First-principles data

K1 Nb1 O6 U1 (space group Pnma) was studied in DFT (r2SCAN), where its K 3p orbital occupancy per atom equals 6.0, its DOS-weighted average of E − E<sub>VBM</sub> over occupied K 3p states equals -11.28 eV, its U 6d orbital occupancy per atom equals 1.6, its DOS-weighted average of E − E<sub>VBM</sub> over occupied U 6d states equals -3.28 eV, its U 5f orbital occupancy per atom equals 2.5 and its DOS-weighted average of E − E<sub>VBM</sub> over occupied U 5f states equals -1.80 eV.

K4Ti2(O2)2F8·H2O (space group C2/c) was studied in DFT (r2SCAN), where its K 3p orbital occupancy per atom equals 6.0, its DOS-weighted average of E − E<sub>VBM</sub> over occupied K 3p states equals -11.81 eV, its Ti 3d orbital occupancy per atom equals 1.8, its DOS-weighted average of E − E<sub>VBM</sub> over occupied Ti 3d states equals -4.24 eV, its O 2p orbital occupancy per atom equals 4.5 and its DOS-weighted average of E − E<sub>VBM</sub> over occupied O 2p states equals -3.53 eV.

F6 K2 O3 Ta2 (space group Pnma) was studied in DFT (r2SCAN), where its F 2p orbital occupancy per atom equals 5.6 and its DOS-weighted average of E − E<sub>VBM</sub> over occupied F 2p states equals -2.52 eV.

GaCrS3 (space group Pnma) was studied in DFT (r2SCAN), where its Ga 4s orbital occupancy per atom equals 1.0, its DOS-weighted average of E − E<sub>VBM</sub> over occupied Ga 4s states equals -7.62 eV, its Ga 4p orbital occupancy per atom equals 1.7, its Cr 3d orbital occupancy per atom equals 4.7, its DOS-weighted average of E − E<sub>VBM</sub> over occupied Cr 3d states equals -1.82 eV and its S 3p orbital occupancy per atom equals 4.6.

Within r2SCAN+rVV10, Cd2 K11 Sb5 (space group P-1) is found to have a Sb 5p orbital occupancy per atom of 4.7 and a DOS-weighted average of E − E<sub>VBM</sub> over occupied Sb 5p states of -0.64 eV.

Within DFT (r2SCAN), Cl3 H4 N1 Pb1 (space group R3) is found to have a N 2p orbital occupancy per atom of 4.2, a DOS-weighted average of E − E<sub>VBM</sub> over occupied N 2p states of -8.57 eV, a H 1s orbital occupancy per atom of 0.4, a DOS-weighted average of E − E<sub>VBM</sub> over occupied H 1s states of -8.57 eV, a Pb 6s orbital occupancy per atom of 2.0 and a DOS-weighted average of E − E<sub>VBM</sub> over occupied Pb 6s states of -6.46 eV.

Within DFT (r2SCAN), Ag1 Mo1 O6 Te1 (space group P-31c) is found to have an Ag 4d orbital occupancy per atom of 9.9, a DOS-weighted average of E − E<sub>VBM</sub> over occupied Ag 4d states of -2.04 eV, a Mo 4d orbital occupancy per atom of 3.5, a DOS-weighted average of E − E<sub>VBM</sub> over occupied Mo 4d states of -5.13 eV, a Te 5s orbital occupancy per atom of 0.8 and a DOS-weighted average of E − E<sub>VBM</sub> over occupied Te 5s states of -10.79 eV.

Within r2SCAN+U+rVV10, Mn(NH3)2Cl2 (space group C2/m) is found to have a Cl 3p orbital occupancy per atom of 5.7 and a DOS-weighted average of E − E<sub>VBM</sub> over occupied Cl 3p states of -2.70 eV.

Within r2SCAN+rVV10, Ag4 As1 Ba2 Sb3 (space group P-4m2) is found to have a Sb 5p orbital occupancy per atom of 4.2, a centroid of the occupied Sb 5p PDOS (E<sub>F</sub> = 0) of -2.53 eV, an As 4s orbital occupancy per atom of 1.9, a centroid of the occupied As 4s PDOS (E<sub>F</sub> = 0) of -10.62 eV, an As 4p orbital occupancy per atom of 4.0 and a centroid of the occupied As 4p PDOS (E<sub>F</sub> = 0) of -2.76 eV.

Within DFT (r2SCAN), P2 Rh1 Ru1 Y1 (space group I-4m2) is found to have a P 3p orbital occupancy per atom of 3.4 and a centroid of the occupied P 3p PDOS (E<sub>F</sub> = 0) of -5.67 eV.

Ac1 O4 Rb1 Si1 (space group P2<sub>1</sub>/m) was studied in DFT (r2SCAN), where its Si 3p orbital occupancy per atom equals 0.9, its DOS-weighted average of E − E<sub>VBM</sub> over occupied Si 3p states equals -3.22 eV, its O 2p orbital occupancy per atom equals 5.0 and its DOS-weighted average of E − E<sub>VBM</sub> over occupied O 2p states equals -1.67 eV.

TaNb2Mn (space group I4/mmm) was studied in DFT (r2SCAN), where its Ta 5d orbital occupancy per atom equals 3.9, its centroid of the occupied Ta 5d PDOS (E<sub>F</sub> = 0) equals -2.19 eV, its Nb 4d orbital occupancy per atom equals 4.3, its centroid of the occupied Nb 4d PDOS (E<sub>F</sub> = 0) equals -2.07 eV, its Mn 3d orbital occupancy per atom equals 5.9 and its centroid of the occupied Mn 3d PDOS (E<sub>F</sub> = 0) equals -1.71 eV.